First-principles data

r²SCAN predicts that orthorhombic MoCoIr2 [Amm2] has a states at the Fermi level per eV per atom of its element (Mo 4d) of 0.57, a states at the Fermi level per eV per atom of its element (Co 3d) of 0.58 and a states at the Fermi level per eV per atom of its element (Ir 5d) of 0.48. r²SCAN gives SrMg5Al2 [Immm] an electrons per atom (filled shells, Al 3p) of 3.7 and a band centre from the Fermi level (filled shells, Al 3p) of -1.88 eV.